r²SCAN gives NaCu4S4 (P-3m1, #164) a density of 4.46 g/cm³, an energy above competing phases of 4 meV/atom, a cohesive energy of 3.64 eV/atom and a states at Fermi level of 0.24 per eV per atom.
r2SCAN+rVV10 gives LiIn2AsSe2 (I-4m2) a density of 4.89 g/cm³, an energy above competing phases of 8 meV/atom and a cohesive energy of 3.36 eV/atom.
As measured, Si3N4 (P31c) has a density of 3.19 g/cm³ (α, powder, X-ray density, X-ray diffraction) and a cohesive energy of 5.9124 eV per atom (α). r²SCAN predicts that α-silicon nitride has a density of 3.19 g/cm³, an energy above competing phases of -497 meV/atom and a cohesive energy of 6.02 eV/atom.
r²SCAN predicts that KZn2InF6 (P4/mmm, #123) has a density of 4.87 g/cm³, an energy above competing phases of 35 meV/atom and a cohesive energy of 3.68 eV/atom.
r²SCAN predicts that LaCoRu2B2 (Cmmm, #65) has a density of 9.08 g/cm³, an energy above competing phases of 99 meV/atom, a cohesive energy of 6.00 eV/atom and a states at Fermi level of 0.56 per eV per atom.
r²SCAN gives ZrTiCo2 (Fm-3m) (no spin) a density of 7.43 g/cm³, a cohesive energy of 5.10 eV/atom and a states at Fermi level of 1.30 per eV per atom.
r²SCAN gives Y2Cu2O5 (I41/amd, #141) a density of 5.29 g/cm³, an energy above competing phases of 265 meV/atom and a cohesive energy of 5.58 eV/atom.
Experiment gives K2S2O6 (P321) a density of 2.277 g/cm³. PBE predicts that K2S2O6 (potassium dithionate) (P63mc, #186) has a density of 2.17 g/cm³, an energy above competing phases of 27 meV/atom and a cohesive energy of 4.29 eV/atom.
r²SCAN gives Ni2ZrS4 (Cmmm, #65) a density of 4.56 g/cm³ and a cohesive energy of 4.76 eV/atom.
PBE predicts that Y3Cu5Be2Si5 (Imm2, #44) has a density of 5.37 g/cm³, an energy above competing phases of 32 meV/atom, a cohesive energy of 4.56 eV/atom and a states at Fermi level of 0.25 per eV per atom.
r2SCAN+rVV10 predicts that CaMgTe2 (I-42d, #122) has a density of 3.48 g/cm³, an energy above competing phases of 180 meV/atom and a cohesive energy of 3.56 eV/atom.
r2SCAN+U predicts that Co2SbO6 (P-31m, #162) has a density of 6.55 g/cm³ and an energy above competing phases of 111 meV/atom.
r2SCAN+rVV10 gives Ra3(O2)F4 (Immm, #71) a density of 6.90 g/cm³ and a cohesive energy of 4.87 eV/atom.
r²SCAN gives NaMnF4 (P21/c, #14) a density of 3.30 g/cm³, an energy above competing phases of -23 meV/atom and a cohesive energy of 4.26 eV/atom.
r2SCAN+U predicts that NiMnTi2O6 (P1) has a density of 4.81 g/cm³ and an energy above competing phases of 42 meV/atom.
r²SCAN predicts that ScCoC2 (P4/nmm, #129) has a density of 5.31 g/cm³, an energy above competing phases of 9 meV/atom, a cohesive energy of 6.34 eV/atom and a states at Fermi level of 0.11 per eV per atom.
r²SCAN predicts that RbK2AlO3 (C2/m, #12) has a density of 3.16 g/cm³, an energy above competing phases of 14 meV/atom and a cohesive energy of 4.22 eV/atom.
PBE gives Cr2(CN2)3 (chromium carbodiimide) (C2/m, #12) a density of 2.98 g/cm³ and a cohesive energy of 5.81 eV/atom.
r2SCAN+rVV10 predicts that La3(CN2)4I (P21/m, #11) has a density of 4.18 g/cm³, an energy above competing phases of 17 meV/atom and a cohesive energy of 6.21 eV/atom.
r²SCAN gives U2CN (R-3m) a density of 13.74 g/cm³, an energy above competing phases of 15 meV/atom, a cohesive energy of 6.71 eV/atom and a states at Fermi level of 0.91 per eV per atom.
r²SCAN gives Li2Mn3Sb2O12 (R-3, #148) a density of 4.67 g/cm³, an energy above competing phases of 97 meV/atom and a cohesive energy of 4.57 eV/atom.
vdW-DF3-opt2 predicts that OsTeS (P213, #198) has a density of 10.46 g/cm³ and an energy above competing phases of 75 meV/atom.
r²SCAN gives Ca3Os2Tc2O12 (P1, #1) a density of 6.57 g/cm³, an energy above competing phases of 21 meV/atom and a cohesive energy of 5.69 eV/atom.
r²SCAN gives RbCoMn2O4 (I-4, #82) a density of 4.87 g/cm³, an energy above competing phases of 245 meV/atom and a cohesive energy of 4.47 eV/atom.